Simulation summary

r²SCAN ΔSCF on r²SCAN+rVV10 geometries run on (101) face of alpha-cristobalite SiO2 carrying 4.9 hydroxyls per square nanometre as single silanols, N atom (in C6H18HfMgN3O; bonded to 2 C, Hf and Mg) of the adsorbed product of the step Mg-O-H* + Hf(NMe2)4 → Mg-O-Hf(NMe2)3* + HNMe2 (earlier: MgCp2 binds at O-H and loses Cp as CpH, then H2O replaces the grafted group's Cp with OH, releasing CpH), coverage 0.61 per nm² (remark: not checked against measurements; the product may have lower forms) finished: N 1s core-level shift with respect to N bound to 2 C and Hf in gas-phase Hf(NMe2)4 = 0.97 eV, initial-state N 1s CLS vs N bonded to 2 C and Hf in Hf(NMe2)4(g) = 1.31 eV, final-state (FS) term of the N 1s CLS vs. N coordinated by 2 C and Hf in a free TDMAH molecule = -0.34 eV
r²SCAN+rVV10 run on clean (111) surface of copper, reaction C4H10O3P* → C4H10O2P* + O* at a full inhibitor layer of butylphosphonic acid (bound by BuPO3H2 → PC4H10O3* + ½ H2; 5.4 per nm²), 1.48 nm² cell (remark: other bonds change too) finished: dTS(P–O) of the bond cleaved in the reaction = 2.23 Å, TS imaginary frequency (lower bound) = 263 cm^-1, zero-point energy correction to the activation energy = -0.07 eV
r²SCAN+rVV10 run on MeCHO adsorbed on amorphous Al2O3 with 7.2 OH per nm², coverage 0.90 per nm², intact (remark: one small patch, and a learned potential made the glass; the surface is metastable, as it has a lower form; at best metastable, as a reacted form is lower in r2SCAN+rVV10) finished: min. d(O–Al), adsorbate O to surface Al = 2.00 Å, largest change in d(C–O) from the free to the adsorbed molecule = 0.026 Å, largest C-C bond length change upon adsorption = -0.023 Å, largest change in d(C–H) from the free to the adsorbed molecule = -0.017 Å
r²SCAN+rVV10 run on rutile TiO2 codoped with 1 Be_Ti and 2 Ta_Ti per 8 f.u., lowest arrangement found, stress-free, space group Cm, the ideal rutile cell's axes a ≤ b (remark: not checked against measurements; the rutile cell is partly reconstructed; undoped rutile TiO2 comes out much too soft; includes local shifts around the defects) finished: average a-axis polar displacement of titanium atoms = 0.029 Å, average polar displacement of Ti along b = 0.013 Å, mean Ti polar displacement along the c axis = 0.000 Å
r²SCAN with a full core hole run on InGaZnO4 (amorphous, low density, 4.75 g/cm³), mean spectrum of 8 random O atoms, defect-free, quenched sample 1, 1 eV broadening, energy scale calibrated to ZnO's measured peak (remark: not checked against measurements; a learned potential made the glass) finished: O K-edge peak absorption cross section (single peak) = 0.90 Mb
harmonic transition-state theory on RPBE//rev-vdW-DF2 run on SiH3Cl(ads) → SiH2Cl(ads) + H(ads) on Si-terminated tetragonal WSi2(112) (remark: the saddle is mainly another motion than the bond's breaking) finished: log10 of the reverse rate constant in s⁻¹ at 300 °C, per site at unit coverages = -0.3, log10 of the reactive sticking probability at 300 °C = -7.3
PBEsol + Kubo-Greenwood run on Ta2N in P-3m1, randomly placed Ta vacancies, 12.1 per 100 lattice sites, or 18% of the Ta sites, atoms at rest, averaged over directions (remark: not checked against measurements) finished: residual resistivity ρ0 = 221 micro-ohm cm, concentration-normalised residual resistivity of the defects = 18 μΩ cm per % of sites
r²SCAN+rVV10 with HSE06 band edges run on AsGeSe in Pnna, F_Se (remark: this method missed its lab check) finished: most positive stable charge state = 1 e, minimum stable charge q_min = -1 e